DFT results

F on O's site in amorphous InGaZnO4, at an O site originally bonded to Ga at 1.92 Å, Zn at 2.00 Å, Ga at 2.11 Å, In at 2.25 Å | HISS (remark: a learned potential made the glass; not checked against measurements; one site in one model) | reaction energy of filling the O vacancy (negative if favourable) (from ½F2, charge 0 when empty and +1 when filled, Fermi level at the conduction band minimum) -5.19 eV | reaction energy of filling the O vacancy (negative if favourable) (from ½F2, charge +2 when empty and +1 when filled, Fermi level at the conduction band minimum) -5.46 eV
amorphous HfO2 with 6.7 OH per nm², reaction O-H* + Hf(MeCp)2Me2 → O-Hf(MeCp)Me2* + MeCpH (Hf(MeCp)2Me2 = dimethylbis(methylcyclopentadienyl)hafnium) at a full inhibitor layer of bis(dimethylamino)dimethylsilane (bound by SiMe2(NMe2)2 + H* → SiC4H12N* + C2H7N; 1.7 per nm²), 1.19 nm² cell | rev-vdW-DF2//r2SCAN+rVV10 (remark: not checked against measurements; a higher saddle may lie on the way; a surface atom is drawn up, over an unknown barrier; an unconfirmed saddle; crowded by its periodic images; one patch of a glass that a learned potential made) | activation barrier (from the adsorbed state) 3.24 eV
Co(0001) (clean surface), surface Co atom (bonded to 9 Co, and to P of the adsorbate; 0.1 Å above the adsorbate-free surface's top heavy atom) beside reacted PH3 (split into PH2 (on Co) and H (on Co)), areal coverage of 1.19 per square nanometer | PBEsol ΔSCF on r2SCAN+rVV10 geometries (remark: its lab check passed, but had no case like this; other products may be lower; about the mean of a spin-split line) | core-level Co 2p3/2 binding-energy shift (relative to the substrate's own line) -0.07 eV
nickel monosilicide (space group Pnma), Co diffusion via vacancies, substitutional on the Ni site, paired with a Ni vacancy, b < a < c setting | PBEsol on r2SCAN geometries (remark: not checked against measurements) | solute-vacancy binding energy (positive if they attract) 0.05 eV
Al substituting for one Co atom at a depth of 3.8 Å in Si-terminated CoSi2(111) | rev-vdW-DF2 | height of Al above the clean surface's top atoms -3.64 Å | displacement of Al from the lattice site 0.14 Å | distance from Al to the nearest Si 2.50 Å | Bader charge of Al 1.61 e | largest displacement of a host atom 0.37 Å
GaN (wurtzite), Sc content 8.33% of cation sites, (0001) thin film, in-plane biaxial strain 0%, one Ga44Sc4N48 quasirandom supercell, homogeneous ferroelectric switching along the path through the planar h-BN-like configuration | DFT-PBEsol (remark: not checked against measurements) | switching barrier 488.6 meV per formula unit | energy of the reversed state relative to the start, with the dopants left in place 0.0 meV per formula unit
Pca2₁ Hf0.5Zr0.5O2 with 6.25% La on cation sites, compensated by vacancies on 1.56% of O sites, (001) film, equibiaxial strain +2%, one SQS realization, cell contents Hf15Zr15La2O63 | r2SCAN+rVV10 | mean Bader charge of La 2.15 e | mean Bader charge of Hf 2.73 e | mean Bader charge of Zr 2.68 e | mean Bader charge of O -1.36 e
isolated neutral Bi–Bi atom pair, lowest-energy state found, with respect to the isolated atoms | scalar-relativistic r2SCAN (remark: not checked against measurements) | interaction energy (0.45 Å apart) 8768.0 eV | interaction energy (0.5 Å apart) 6187.0 eV | interaction energy (0.6 Å apart) 3353.7 eV | interaction energy (0.7 Å apart) 1951.8 eV | interaction energy (0.8 Å apart) 1183.0 eV | interaction energy (0.9 Å apart) 739.1 eV
gaseous NiHCl⁻, doublet, anion of: chlorohydridonickel | ωB97X-D3(BJ) | Ni-H distance 1.535 Å | Ni-Cl distance 2.200 Å | Cl-Ni-H angle 180 degrees
bare Ru(0001) slab, reaction Ru(cymene)(chd) → Ru(cymene)* + chd* (Ru(cymene)(chd) = (1,3-cyclohexadiene)(p-cymene)ruthenium) at a full inhibitor layer of aniline (bound by aniline → C6H6N* + ½ H2; 1.9 per nm²), at a gas pressure of 10 Pa, in a 1.57 nm² simulation cell | transition-state theory on r2SCAN+rVV10 (remark: not checked against measurements; a spectator ligand has slipped on or left its metal; from a constrained structure, not a true saddle; with estimated vibrations) | log10 of the prefactor of the reaction from the adsorbed state in s⁻¹ (250 °C) 12.3 | log10 of the rate constant of the reaction from the adsorbed state in s⁻¹ (250 °C) -8.2
ScAl7N8 (space group Cm), Mo_{Al} defect, ordered compound, not a random alloy, Wyckoff site 2a, 4 × N at d_avg = 1.91 Å | DD-RSH-CAM | emission width at 300 K (electron capture at charge +2) 0.66 eV
gaseous SiH2Br2, name: dibromosilane | CCSD(T)//ωB97X-D3(BJ) | vertical ionization energy 10.91 eV | adiabatic ionization energy 10.41 eV
neutral complex [InF2(OH)(H2O)3] in water, singlet state, octahedral geometry | ωB97M-V/SMD//B3LYP-D4 with 12 explicit outer waters | total intrinsic atomic orbital charge on the outer waters 0.14 e
hafnon (hafnium(IV) silicate), Sn_{Hf} defect | DFT-r2SCAN (remark: this charge state isn't settled) | distance from the Sn atom to its nearest neighbour, O (charge +1) 2.06 Å | displacement of the Sn atom from the lattice site (charge +1) 0.11 Å
amorphous SiO2 with 4.1 Si-CH3 per nm², F atom (bonded to C of the surface) of reacted F2 (split into F (on Si) and CH3F (with CH3 from the slab, with no bond to the surface)), coverage 0.69 per nm² | HSE06 ΔSCF on r2SCAN+rVV10 geometries (remark: its lab check passed, but had no case like this; one small patch, and a learned potential made the glass; other products may be lower) | core-level F 1s binding energy (from the vacuum level of the adsorbate-free surface, calibrated to one measured line) 690.97 eV
Al(111) (clean surface), Si atom (in C2H6Si; bonded to 2 C, and to 2 Al of the surface) of the adsorbed product of the step SiMe3* → SiMe2* + Me* (earlier: SiMe3(NMe2) dissociates at its bond to NMe2), areal coverage of 0.91 per square nanometer | r2SCAN+rVV10 (remark: the product may have lower forms) | bond length Si-C 1.92 Å | shortest bond length Si-Al (to the surface) 2.50 Å | longest bond length Si-Al (to the surface) 2.63 Å | height above the adsorbate-free surface's top heavy atom 2.1 Å
potassium graphite (KC8), relaxed using the r2SCAN functional, a the shortest axis and c the longest | DFT-r2SCAN | product ρλ of resistivity and mean free path (constant mean free path, along a) 13.7 ×10⁻¹⁶ Ω m² | product ρλ of resistivity and mean free path (constant mean free path, along b) 13.8 ×10⁻¹⁶ Ω m² | product ρλ of resistivity and mean free path (constant mean free path, along c) 187 ×10⁻¹⁶ Ω m² | product ρλ of resistivity and mean free path (constant mean free path, from the conductivity's mean over directions) 19.9 ×10⁻¹⁶ Ω m²
dissociative ionization of gaseous GeH3Br into GeH2Br + H⁺ + 2 e⁻ by electron impact | PBE0-D3(BJ)//ωB97X-D3(BJ) (remark: not checked against measurements) | thermochemical threshold energy at 0 K 16.98 eV
Ta(HCl)(NH2)Cl3 adsorbed on the N termination of epsilon-TaN(10-11) | RPBE//rev-vdW-DF2 (remark: the same calculation in rev-vdW-DF2 missed its lab check) | formation energy (against Ta(s), HCl(g), NH3(g) and H2(g)) -5.22 eV
the gas-phase ligand exchange SiBr4 + SiH3N(CH3)2 → SiBr3N(CH3)2 + SiH3Br | transition-state theory with Eckart tunneling on PBE0-D3(BJ)//ωB97X-D3(BJ) (remark: not checked against measurements; part of the path wasn't followed, so the barrier may be higher) | log10 of the rate constant in cm³ molecule⁻¹ s⁻¹ (100 °C, high-pressure limit) -25.9 | log10 of the rate constant in cm³ molecule⁻¹ s⁻¹ (200 °C, high-pressure limit) -23.8 | log10 of the rate constant in cm³ molecule⁻¹ s⁻¹ (300 °C, high-pressure limit) -22.4 | log10 of the rate constant in cm³ molecule⁻¹ s⁻¹ (400 °C, high-pressure limit) -21.4
reaction Ti(N(CH3)2)2Cl2* + SiCl3* → Ti(N(CH3)2)2Cl* + SiCl4* on Si-terminated C54-TiSi2(111) | rev-vdW-DF2 (remark: this method missed its lab check; further bonds break past the saddle) | activation barrier from the separately adsorbed reactants 1.58 eV
dititanium nitride (space group P42/mnm), bound O–vacancy pair, with the vacancy on the N site,, O coordinated by 6 Ti, vacancy formation energy included, O from H2O releasing H2, removed N referenced to elemental N | PBEsol on rescaled r2SCAN geometries (remark: not checked against measurements) | solution energy (without zero-point energy) 1.25 eV | solution energy (with zero-point energy from r2SCAN) 1.04 eV
amorphous InZnO_x (In/Zn = 1/3), In atom (bonded to 6 O; 3.00 Å from the defect) at interstitial H (charge -1; as a hydroxyl; nearest metals In at 2.4 Å, Zn at 2.5 Å, Zn at 2.6 Å, Zn at 2.8 Å and Zn at 2.9 Å) | HSE06 on r2SCAN geometries (remark: such values missed their lab check, which had only other elements; a learned potential made the glass; it may ionize in a larger cell; metals trap two of the electrons, and in HSE06 such forms are almost never as stable as charge +1; includes a lasting rearrangement of the glass) | quadrupole coupling C_Q of ¹¹⁵In 180 MHz
amorphous HfO2 on amorphous InGaZnO4, Zn atom (bonded to 5 O at 1.96 to 2.27 Å; 2.7 Å from the defect's centre; 0.3 Å into the amorphous InGaZnO4 from the interface) at an O vacancy with added H (charge +3; 0.2 Å into the amorphous InGaZnO4 from the interface) in a stack | HSE06 ΔSCF (remark: atoms' shifts narrowly missed their lab check; one small model of the interface; includes a wider rearrangement of the stack; atoms move off their sites; the passivant doesn't stay bonded at the defect) | core-level Zn 2p binding-energy shift (relative to the same atom without the defect) 0.20 eV
gas-phase dissociative electron attachment e⁻ + InMe2(NMe2) → InMe2⁻ + NMe2 | PBE0-D3(BJ)//ωB97X-D3(BJ) (remark: not checked against measurements) | thermochemical threshold energy at 0 K 1.38 eV
atomic H adsorbed on bare Si(111), with adatoms and rest atoms (2×2), surface concentration 0.65E14 cm-2 | HSE06-D3//r2SCAN+rVV10 (remark: the same calculation in r2SCAN+rVV10 missed its lab check; the gap nearly closes, so it's sensitive to the cell and method) | adsorption energy (negative if bound) -3.19 eV | adsorption energy (against half a free H2 molecule) -0.93 eV
Si substituting for Co at the coincidence interface of B20 CoSi(001) with Ti(0001), area per antisite 1.15 nm², commensurate at 6:15 surface cells, twist angle of 0°, in-plane strains of 3.4% and -0.5% in Ti | RPBE (remark: the same calculation in r2SCAN missed its lab check; an idealized interface, with no sites tried inside the Ti; the partner has distorted; a lower, rearranged form isn't counted; the interface was relaxed in a higher electronic state; the conductor would break within itself first) | Rice-Wang change in the work of separation per antisite atom (negative if embrittling) (antisite atom on the Ti fracture surface) -0.73 eV
ZnO (hexagonal, P63mc) with 6.25% Lu occupancy on the Zn site (2.6×10²¹ cm⁻³), periodic charge-neutral doping, pristine r2SCAN lattice constants, SOC not included | HSE06 on r2SCAN geometries (remark: this method missed its lab check) | calculated change in the band gap (undoped host with as many electrons in jellium) -0.273 eV | rise of the absorption edge (undoped host with as many electrons in jellium) 1.819 eV | optical effective mass (undoped host with as many electrons in jellium) 0.531 m_e | unscreened plasma energy (undoped host with as many electrons in jellium) 2.62 eV
the gas-phase dissociative ionization e⁻ + Si(OMe)3(OCH2CF3) → Si(OMe)3⁺ + OCH2CF3 + 2 e⁻ | B2GP-PLYP-D3(BJ)//ωB97X-D3(BJ) (remark: not checked against measurements) | thermochemical threshold energy at 0 K 11.41 eV
hydroxylated m-ZrO2(-111) with 4.5 bridging OH/nm², reaction [C5H7O2]* + MoO2Cl2 → Cl* + [C5H7O2]MoO2Cl* at a full inhibitor layer of acetylacetone (enol) (bound by Hacac + OH* → C5H7O2* + H2O; 3.0 per nm²), less one molecule per cell,, at a gas pressure of 10 Pa, in a 1.33 nm² simulation cell | transition-state theory on HSE06-D3(BJ)//r2SCAN+rVV10 (remark: not checked against measurements; the reference layer relaxed to a lower form; with estimated vibrations) | log10 of the rate constant of the reaction from the adsorbed state in s⁻¹ (400 °C) 3.9
an isolated pair of neutral Li and F atoms, lowest electronic state found, relative to the separate atoms | scalar-relativistic PBE0 (remark: not checked against measurements) | interaction energy (0.6 Å apart) 52.85 eV | interaction energy (0.7 Å apart) 32.90 eV | interaction energy (0.8 Å apart) 18.18 eV | interaction energy (0.9 Å apart) 8.349 eV | interaction energy (1 Å apart) 2.202 eV | interaction energy (1.1 Å apart) -1.497 eV
atomic Ni adsorbed on Al/Ni-terminated NiAl(110) precovered with 2.4 Ni(Cp) per nm², simulation cell of 1.64 nm² in the surface plane | rev-vdW-DF2 (remark: this method missed its lab check on clean surfaces; the clean surface's cell may differ in width) | change in adsorption energy from the clean surface (positive if weaker) -0.44 eV